Simulation summary

crystal & space group & method & result \\
\hline
Sr3Zn2O4Cl2 & I4/mmm & r2SCAN + spin-orbit coupling & r2SCAN band gap with spin-orbit coupling 0.89 eV \\
ZrPdAl & Pnma & DFT-r2SCAN & Pd–Al nearest-neighbor distance 2.50 Å; Zr–Al nearest-neighbor distance 2.90 Å \\
Ti4Au2Zn5 & P2/m & DFT-r2SCAN & total DOS at the Fermi energy calculated with SOC 0.57 per eV per atom \\
Zr3Co8Al & P3m1 & DFT-r2SCAN & largest sphere-integrated spin magnetisation 1.71 μ_B \\
Mg2Ir5InSi2 & P4/mbm & DFT-r2SCAN & mean Mg Bader volume 5.6 Å^3; mean Ir Bader volume 22.6 Å^3; mean In Bader volume 14.5 Å^3; mean Si Bader volume 8.1 Å^3 \\
La2PtAgZn & P21/m & DFT-r2SCAN & DOS at E_F 0.75 per eV per atom \\
Y2PtAl6Ge4 & R-3m & DFT-r2SCAN & imaginary part of the dielectric constant due to interband transitions at 3 eV 17; imaginary part of the dielectric constant due to interband transitions at 5 eV 13 \\
La2PdPtZn4 & Amm2 & DFT-r2SCAN & ε_1 at 633 nm -0.93; imaginary part of the dielectric function at 633 nm 23 \\